With DFT (r2SCAN), we obtain for a Na–F defect pair (Na_Zn–F_O) in wurtzite OZn (in the q = 0 charge state) a Bader charge of Zn (mean over 3 atoms 2.6 Å from the defect's centre) of 1.28 e, a Bader charge of O (one atom 2.7 Å from the defect's centre) of -1.29 e, a Bader charge of O (mean over 2 atoms 2.8 Å from the defect's centre) of -1.29 e, a Bader charge of O (one atom 3.0 Å from the defect's centre) of -1.27 e, a Bader charge of O (mean over 2 atoms 3.3 Å from the defect's centre) of -1.27 e and a Bader charge of Zn (one atom 3.4 Å from the defect's centre) of 1.27 e.